Computed values

ZrMoSi4C6 (space group Pmm2), Hf substituting for Zr, 1 in 4 by r2SCAN+rVV10 -> substitution energy -0.16 eV
Y3GeTe2 (space group C2/m), Lu substituting for Y (site 2 of 2), 1 in 18 by rev-vdW-DF2 (remark: doubtful: it includes the strain energy of another functional's geometry) -> substitution energy 0.43 eV
monoclinic Mo3Al8 (space group #12), vanadium substitutional on Mo (11-fold site), 1 in 9 by r2SCAN+SOC -> substitution energy 0.62 eV
Ni5SnGe (space group P4/mmm), Sb substituting for Ge, 1 in 4 by N12 -> substitution energy 0.64 eV
orthorhombic Cu3AsS4, Sb substitutional on Cu (site 1 of 2), 1 in 12 by PET-OMat-S (machine-learned potential) -> substitution energy 1.49 eV
trigonal Hf3S3Se2Te (space group #156), Sb substitutional on Te, 1 in 4 by vdW-DF-cx (remark: doubtful: it includes the strain energy of another functional's geometry) -> substitution energy 1.21 eV
tetragonal Pd5SnSe (space group #123), Pb substitutional on Sn, 1 in 4 by rev-vdW-DF2 (remark: doubtful: it includes the strain energy of another functional's geometry) -> substitution energy 0.77 eV
tetragonal Ga4BP5 (space group #119), Sb substitutional on P (site 2 of 3), 1 in 25 by PBEsol -> substitution energy 0.83 eV
hexagonal SrNi2Zn3 (space group #191), Pt substitutional on Ni, 1 in 12 by PBEsol -> substitution energy -1.05 eV
orthorhombic MgSiN2 (space group #33), Y substitutional on Mg, 1 in 8 by PET-OMat-S+D3(BJ) (machine-learned potential) -> substitution energy 0.09 eV
rhombohedral LaYSbTe (space group #160), Mn substitutional on Sb, 1 in 7 by PBEsol -> substitution energy 4.17 eV
orthorhombic MgScTiS4 (space group #74), Hf substitutional on Ti, 1 in 4 by MS-PBEl (remark: doubtful: it includes the strain energy of another functional's geometry) -> substitution energy -0.61 eV